Computed values

compound  system  method  remark  infrared intensity (per cell, field normal to the surface) [km/mol]
α-cristobalite SiO₂(101) slab bearing 4.9 single silanols (≡Si-OH) per square nanometer of surface  band of the antisymmetric Si-C stretch of CH3 bonded to Si (mixed with the motion of the slab's own bonds; rock of CH3 bonded to Si; 2 modes per cell) at the reacting site before the step O-SiMe3* + SiCl4 → O-SiCl3* + SiMe3Cl (earlier: SiMe3(NMe2) binds at O-H and loses NMe2 as HNMe2), cell area 1.6 nm²  r²SCAN+rVV10  not checked against measurements; less sure, as it couples to atoms that were held  0.4